[transition-state theory on rev-vdW-DF2//r2SCAN+rVV10 (no better than guessing on published processes)] bare Mo(110) versus bare amorphous Al2O3, initial uptake of MoCl5 after the inhibitor (dimethylamino)trimethylsilane (100 Pa; a layer with a one-molecule gap in each cell wherever it stays, which leaves bare Al2O3 with none), precursor pressure at the surface 10 Pa (remark: this method missed its lab check on sticking probabilities; first steps on ideal surfaces, not a film's selectivity; one patch of a glass that a learned potential made; this approach missed its lab check on selectivity; uptake on Mo(110) may be too high; uptake on bare Al2O3 may be too high): log10 of the uptake rate on Mo(110) over that on bare Al2O3 (250 °C) = 0.0, log10 of the uptake rate on Mo(110) over that on bare Al2O3 (400 °C) = 0.0